DFT results

La3RhAl3Si2 (P-62m) by r²SCAN => reflectance at a wavelength of 450 nm 51 %, reflectance at a wavelength of 550 nm 54 %, reflectance at a wavelength of 633 nm 53 %, reflectance at a wavelength of 650 nm 53 %
AgBa2IrO6 (#225) by r²SCAN => reflectance at a wavelength of 450 nm 32 %, reflectance at a wavelength of 550 nm 27 %, reflectance at a wavelength of 633 nm 22 %, reflectance at a wavelength of 650 nm 21 %
Ba2Ga3In4Sn (#115) by r²SCAN => reflectance at a wavelength of 450 nm 63 %, reflectance at a wavelength of 550 nm 60 %, reflectance at a wavelength of 633 nm 60 %, reflectance at a wavelength of 650 nm 60 %
Ca3Ge7Ru2 (#65) by r²SCAN => reflectance at a wavelength of 450 nm 48 %, reflectance at a wavelength of 550 nm 47 %, reflectance at a wavelength of 633 nm 50 %, reflectance at a wavelength of 650 nm 51 %